First-principles data

formula, space group, case, method, work function φ [eV]
Y5PtTe4, I4/mmm, "(110) surface, 11.9 Å film", r²SCAN+D3(BJ), 3.10